Calculations on Au1 Ga5 Mg6 (Cmmm, orthorhombic) with r²SCAN yield a ħω_p of 8.82 eV, a root-mean-square Fermi velocity of 13.7 ×10⁵ m/s, a figure of merit ρ0λ of 8.99 ×10⁻¹⁶ Ω m², a minimum plasma frequency of 8.69 eV, a largest intraband plasma frequency of 8.90 eV and a product of bulk resistivity and mean free path (ρ0λ) along the optimal axis of 8.82 ×10⁻¹⁶ Ω m².

Calculations on Au1 Li5 O4 (C2/m, monoclinic) with r²SCAN yield an electron effective mass of 1.20 m₀.

Calculations on CuCrZrS4 (P2) with r²SCAN yield an energy separation to the next valence band of the same spin of 0.06 eV.

Calculations on Cl6 La1 Nd1 (P-6, hexagonal) with r2SCAN+rVV10 yield a minimum Nd–Cl interatomic distance of 2.91 Å and a minimum La–Cl interatomic distance of 2.94 Å.

Calculations on C24H32CuN8O4S2 (P-1, triclinic) with HSE yield a max abs(m) in Cu atomic spheres of 0.75 μB.

With r²SCAN, we obtain for Ag1 F8 Hg1 Na2 (P-1, triclinic) a minimum Ag–F interatomic distance of 1.93 Å, a minimum Hg–F interatomic distance of 2.06 Å and a minimum Na–F interatomic distance of 2.33 Å.

With r2SCAN+rVV10, we obtain for Ba6 N1 P3 (R-3, rhombohedral) an ab-plane hole mass of 11 m₀ and a c-axis hole mass mh,c of 18 m₀.

Calculations on Ba1 I1 O4 Os1 (C2/m, monoclinic) with HSE yield a calculated E_gap of 1.72 eV.